Calculations on the initial uptake of MoO2Cl2 after the inhibitor butanethiol (100 Pa; a full layer wherever it stays) on dimerized Si(100) (2×1) with one Si-Cl bond on every dimer atom vs. a-HfO2 with [OH] = 6.7 nm⁻² (under 10 Pa of precursor) with transition-state theory on r2SCAN+rVV10 (no better than guessing on published processes) (remark: this method missed its lab check on sticking probabilities; first steps on ideal surfaces, not a film's selectivity; one patch of a glass that a learned potential made; the limits are for a further step that takes 1 s or no time; this approach missed its lab check on selectivity) yield a lower limit of log10 of the uptake rate on Cl-terminated Si over that on HfO2 (250 °C) of -14.1 and a upper limit of log10 of the uptake rate on Cl-terminated Si over that on HfO2 (250 °C) of -4.0.